Simulation summary

compound & symmetry & theory & result \\
\hline
rhombohedral Fe$_{3}$ZnC & R$\bar{3}$m & r2SCAN meta-GGA & nearest neighbours (Fe–C) 1.92 Å; nearest neighbours (Fe–Zn) 2.65 Å \\
monoclinic AgAuS$_{4}$ & P2/c & r2SCAN meta-GGA & nearest neighbours (S–S) 2.06 Å; nearest neighbours (Au–S) 2.39 Å; nearest neighbours (Ag–S) 2.55 Å \\
orthorhombic Cs$_{2}$CeNi$_{3}$S$_{6}$ & Fmmm & r2SCAN+rVV10 & nearest neighbours (Ni–S) 2.20 Å; nearest neighbours (Ce–S) 2.74 Å; nearest neighbours (Cs–S) 3.41 Å \\
monoclinic strontium gallate & P2$_{1}$ & r2SCAN meta-GGA & nearest neighbours (Ga–O) 1.83 Å; nearest neighbours (Sr–O) 2.50 Å \\
triclinic C$_{20}$H$_{15}$ClN$_{2}$O & P$\bar{1}$ & r2SCAN+rVV10 & nearest neighbours (H–N) 1.02 Å; nearest neighbours (C–H) 1.08 Å; nearest neighbours (C–O) 1.22 Å; nearest neighbours (C–N) 1.35 Å; nearest neighbours (C–C) 1.37 Å; nearest neighbours (H–Cl) 1.98 Å \\
monoclinic K$_{2}$NaNpF$_{6}$ & P2$_{1}$/c & r2SCAN+U & nearest neighbours (Na–F) 2.30 Å; nearest neighbours (Np–F) 2.31 Å; nearest neighbours (K–F) 2.63 Å \\
RbLiYI5 & C2/c & r2SCAN+rVV10 & nearest neighbours (Li–I) 2.71 Å; nearest neighbours (Y–I) 3.01 Å; nearest neighbours (Rb–I) 3.56 Å \\
monoclinic CuSbAsO$_{6}$ & C2/c & r2SCAN meta-GGA & nearest neighbours (As–O) 1.81 Å; nearest neighbours (Sb–O) 1.95 Å; nearest neighbours (Cu–O) 1.98 Å \\